Within HSE06, cubic Au7Co (Fm-3m) (on the lattice of Ir7Co) is found to have a computed band gap of 0.00 eV.
Within PBEsol, triclinic BaSbH (P1) is found to have a formation energy of -0.66 eV per atom.
PbB2S4 (I422) was studied in MACE-MPA-0 (machine-learned potential), where its lowest optical phonon at the zone centre (negative if imaginary) equals 31.45 cm⁻¹.
tetragonal HfSiTe (P4/nmm) was studied in r2SCAN, where its bulk modulus equals 44 GPa.
Within HSE03, tetragonal Ba6MgHg (I4/mmm) is found to have a computed band gap of 0.00 eV.
Within MACE-MPA-0 (machine-learned potential), tetragonal Cd5SSe3Te (I4mm) is found to have a lowest optical phonon at the zone centre (negative if imaginary) of -33.05 cm⁻¹.
tetragonal MgCuSTe (P4/mmm) (at 4.5 GPa) was studied in PBEsol+D3(BJ), where its computed band gap equals 0.00 eV.
CrB-type YGe was studied in PBEsol, where its bulk modulus equals 87 GPa.
Fe3Co2Pt (P-3m1) was studied in MACE-MPA-0 (machine-learned potential), where its elastic constant C44 equals 57.61 GPa, its Poisson's ratio (Hill average) equals 0.361, its longitudinal speed of sound in a polycrystal equals 5.319 km/s, its transverse speed of sound in a polycrystal equals 2.479 km/s and its elastic Debye temperature equals 357.0 K.
Within r2SCAN, trigonal Cd5ZnS2Te4 (P3m1) is found to have a lowest optical phonon at the zone centre (negative if imaginary) of 17.86 cm⁻¹.
Within PBEsol, monoclinic Sr3WO6 (C2/m) (+2% biaxial strain in the (010) plane, other dimensions held) is found to have a mean electron effective mass of 0.94 electron masses.
Within r2SCAN, rhombohedral Cu4In2Sn (R-3m) is found to have a density of states within about 0.2 eV of the Fermi level of 0.301 states/eV per atom.
monoclinic TaW7 (C2/m) was studied in SCAN, where its density of states within about 0.2 eV of the Fermi level equals 0.371 states/eV per atom.
MgCo2Pd9 (I4/mmm) was studied in PBEsol, where its density of states within about 0.4 eV of the Fermi level equals 1.256 states/eV per atom, its spin polarisation near the Fermi level equals -44.84 % and its largest spin moment on one atom equals 2.053 μB.
rhombohedral RbSbTe2 (R3m) was studied in PBEsol (remark: doubtful), where its mean electronic relative permittivity equals 13.30 and its long-wavelength refractive index (mean over directions) equals 3.647.
Within r2SCAN, tetragonal Y2Ga2Ge2N (I4/mmm) (at 2.5 GPa) is found to have a change in volume of -2.776 %.
Within WC, trigonal ZnS (P3m1) is found to have a computed smallest direct gap of 1.863 eV. Experiment gives ZnS (cubic, F-43m) a band gap of 3.8 eV (single crystal).
orthorhombic Rh5PtAl6 (Cmmm) was studied in PBEsol, where its computed band gap equals 0.00 eV.
tetragonal CaNi2Sb2 (I4/mmm) was studied in PBEsol, where its formation energy equals -0.51 eV per atom.
Within vdW-DF-C09, orthorhombic CTe2 (Cmce) (at 1.5 GPa) is found to have a density of states within about 0.2 eV of the Fermi level of 0.115 states/eV per atom.
Within PBEsol, La3AsS3 (P21/m) is found to have a volume of 28.0 Å³ per atom.
tetragonal FeNi4Zn3 (P4/mmm) was studied in MACE-MPA-0 (machine-learned potential), where its volume equals 12.0 Å³ per atom.
tetragonal MgCdRh8Zn4Si2 (I4/mmm) was studied in HISS, where its computed band gap equals 0.00 eV.
Within PBEsol, orthorhombic SrSn2Se3 (Immm) is found to have an elastic Debye temperature of 228.5 K.